Computed values

SnInO2 [R-3m, No. 166]; RPBE (remark: on (01−15)); double layer's capacitance in RPBE: 8.9 μF/cm²; potential of zero charge in RPBE: -0.66 V
Ga9Ir3Dy2 [Cmcm, No. 63]; RPBE (remark: on (110)); double layer's capacitance in RPBE: 16.8 μF/cm²; potential of zero charge in RPBE: -0.73 V
CrB-type nickel monoboride; RPBE (remark: on (111)); double layer's capacitance in RPBE: 14.5 μF/cm²; potential of zero charge in RPBE: 0.42 V